Computed values

| Formula | Space group | System | Theory | Distance between Zn and its nearest neighbor C in the +4 charge state [Å] | Displacement of Zn from the lattice site in charge state +4 [Å] | Distance between Zn and its nearest neighbor Si in the -1 charge state [Å] | Displacement of Zn from the lattice site in charge state -1 [Å] | Distance between Zn and its nearest neighbor Si in the -2 charge state [Å] | Displacement of Zn from the lattice site in charge state -2 [Å] |
|---|---|---|---|---|---|---|---|---|---|
| 4H-SiC | P63mc | Zn on C's site, on the 2b site with 4 Si neighbours at a mean 1.88 Å | r²SCAN | 2.14 | 1.30 | 2.10 | 0.05 | 2.08 | 0.01 |